At the revPBE level, LiInPCl (P-6m2, #187) shows a mean density of states in a window of roughly ±0.2 eV centred on E_F of 0.845 states/eV per atom and a mean magnitude of the group velocity on the Fermi surface of 2.221 10⁵ m/s. According to PET-OMAD-S+D3(BJ) (machine-learned potential), Mg3Zn5O8 (Pm) (-2% uniaxial strain along [001]) has a strain energy of 1.494 meV per atom and a uniaxial stress σ (positive in tension) of -1.987 GPa.